First-principles data

Within HSE06, chlorine incorporated in place of oxygen in a low-density amorphous InGaZnO4 network (mass density 5.24 g/cm³) (remark: a learned potential made the glass; not checked against measurements) is found to have an RMS deviation of the O vacancy filling reaction energy from its site average (source ½Cl2, q = +2 unfilled and +1 filled, electron chemical potential at the CBM) of 0.44 eV.